Simulation summary

According to r²SCAN, an O atom (bonded to 1 In, 1 Ga and 2 Zn at 1.92 to 2.26 Å) in amorphous InGaZnO4 (cooled at 270 K/ps) (defect-free, quenched sample 3) (remark: such values missed their lab check; a learned potential made the glass) has a ¹⁷O quadrupolar coupling constant C_Q of -1.00 MHz and a quadrupolar asymmetry of 0.70.